Computed values

formula; case; functional; remark; result
gaseous BH(NEtMe)⁻; singlet, anion of: (ethylmethylamido)hydridoboron; ωB97X-D3(BJ); the ion is at best metastable; "Hirshfeld partial charge on boron -0.51 e; Hirshfeld charge q of the H atom bonded only to the central B -0.15 e; Hirshfeld charge of the ethylmethylamido group -0.34 e"
near-interface Ge dangling-bond defect backed by one Ge and two Si at SiO2 on relaxed Si0.25Ge0.75(001); 1.4 Å into the Si0.25Ge0.75 from interface 1, total charge +1, reaction: Ge-H + H on an anion → bare Ge + H2; r2SCAN meta-GGA; "one path at one site in one model; the same calculation in HSE06 missed its lab check"; reverse activation energy 0.43 eV